{"formula": "ZrCuRbTe3", "sg": "P21/m", "xc": "HSE06", "lattice thermal conductivity along the a axis at 300 K from the Boltzmann transport equation with HSE06 [W/(m K)]": 0.43, "lattice thermal conductivity along the b axis at 300 K from the Boltzmann transport equation with HSE06 [W/(m K)]": 1.41, "κL,c (300 K, BTE, HSE06) [W/(m K)]": 0.44, "Λ at κ_cum/κL = 0.5 (HSE06 phonon BTE, 300 K) [nm]": 8.8, "isotropic average of κl at 300 K in the absence of isotopic disorder (HSE06 Boltzmann transport calculation) [W/(m K)]": 0.80, "Γ_4ph/Γ_total of heat-carrying modes (300 K, BTE, HSE06) [%]": 15.9}
{"formula": "BeGeP2", "sg": "I-42d", "xc": "HSE06", "lattice thermal conductivity along the a axis at 300 K from the Boltzmann transport equation with HSE06 [W/(m K)]": 69.78, "lattice thermal conductivity along the b axis at 300 K from the Boltzmann transport equation with HSE06 [W/(m K)]": 69.78, "κL,c (300 K, BTE, HSE06) [W/(m K)]": 72.91, "Λ at κ_cum/κL = 0.5 (HSE06 phonon BTE, 300 K) [nm]": 543.2, "isotropic average of κl at 300 K in the absence of isotopic disorder (HSE06 Boltzmann transport calculation) [W/(m K)]": 85.16, "Γ_4ph/Γ_total of heat-carrying modes (300 K, BTE, HSE06) [%]": 5.2}
{"formula": "wurtzite-derived Mg2SbN3", "sg": "Cmc21", "xc": "HSE06", "lattice thermal conductivity along the a axis at 300 K from the Boltzmann transport equation with HSE06 [W/(m K)]": 38.06, "lattice thermal conductivity along the b axis at 300 K from the Boltzmann transport equation with HSE06 [W/(m K)]": 38.87, "κL,c (300 K, BTE, HSE06) [W/(m K)]": 48.16, "Λ at κ_cum/κL = 0.5 (HSE06 phonon BTE, 300 K) [nm]": 295.2, "isotropic average of κl at 300 K in the absence of isotopic disorder (HSE06 Boltzmann transport calculation) [W/(m K)]": 43.17, "Γ_4ph/Γ_total of heat-carrying modes (300 K, BTE, HSE06) [%]": 2.3}
{"formula": "In3AsP2", "sg": "Cc", "xc": "HSE06", "lattice thermal conductivity along the a axis at 300 K from the Boltzmann transport equation with HSE06 [W/(m K)]": 40.73, "lattice thermal conductivity along the b axis at 300 K from the Boltzmann transport equation with HSE06 [W/(m K)]": 37.02, "κL,c (300 K, BTE, HSE06) [W/(m K)]": 39.91, "Λ at κ_cum/κL = 0.5 (HSE06 phonon BTE, 300 K) [nm]": 952.7, "isotropic average of κl at 300 K in the absence of isotopic disorder (HSE06 Boltzmann transport calculation) [W/(m K)]": 39.03, "Γ_4ph/Γ_total of heat-carrying modes (300 K, BTE, HSE06) [%]": 24.2}
{"formula": "LiNaTe", "sg": "Pnma", "xc": "HSE06", "lattice thermal conductivity along the a axis at 300 K from the Boltzmann transport equation with HSE06 [W/(m K)]": 1.90, "lattice thermal conductivity along the b axis at 300 K from the Boltzmann transport equation with HSE06 [W/(m K)]": 2.07, "κL,c (300 K, BTE, HSE06) [W/(m K)]": 1.84, "Λ at κ_cum/κL = 0.5 (HSE06 phonon BTE, 300 K) [nm]": 13.4, "isotropic average of κl at 300 K in the absence of isotopic disorder (HSE06 Boltzmann transport calculation) [W/(m K)]": 1.98, "Γ_4ph/Γ_total of heat-carrying modes (300 K, BTE, HSE06) [%]": 12.0}
{"formula": "InMgF5", "sg": "C2/c", "xc": "HSE06", "lattice thermal conductivity along the a axis at 300 K from the Boltzmann transport equation with HSE06 [W/(m K)]": 3.77, "lattice thermal conductivity along the b axis at 300 K from the Boltzmann transport equation with HSE06 [W/(m K)]": 2.43, "κL,c (300 K, BTE, HSE06) [W/(m K)]": 2.05, "Λ at κ_cum/κL = 0.5 (HSE06 phonon BTE, 300 K) [nm]": 12.7, "isotropic average of κl at 300 K in the absence of isotopic disorder (HSE06 Boltzmann transport calculation) [W/(m K)]": 2.89, "Γ_4ph/Γ_total of heat-carrying modes (300 K, BTE, HSE06) [%]": 19.5}
{"formula": "NiSb2O4", "sg": "P42/mbc", "xc": "HSE06", "remark": "without scattering by spins", "lattice thermal conductivity along the a axis at 300 K from the Boltzmann transport equation with HSE06 [W/(m K)]": 2.59, "lattice thermal conductivity along the b axis at 300 K from the Boltzmann transport equation with HSE06 [W/(m K)]": 2.59, "κL,c (300 K, BTE, HSE06) [W/(m K)]": 4.13, "isotropic average of κl at 300 K in the absence of isotopic disorder (HSE06 Boltzmann transport calculation) [W/(m K)]": 3.13, "lattice thermal conductivity along the most conductive direction at 300 K from the Boltzmann transport equation with HSE06 [W/(m K)]": 4.13}
{"formula": "LuLi3O3", "sg": "R-3", "xc": "HSE06", "lattice thermal conductivity along the a axis at 300 K from the Boltzmann transport equation with HSE06 [W/(m K)]": 4.21, "lattice thermal conductivity along the b axis at 300 K from the Boltzmann transport equation with HSE06 [W/(m K)]": 4.21, "κL,c (300 K, BTE, HSE06) [W/(m K)]": 3.57, "Λ at κ_cum/κL = 0.5 (HSE06 phonon BTE, 300 K) [nm]": 46.3, "isotropic average of κl at 300 K in the absence of isotopic disorder (HSE06 Boltzmann transport calculation) [W/(m K)]": 4.01, "Γ_4ph/Γ_total of heat-carrying modes (300 K, BTE, HSE06) [%]": 6.0}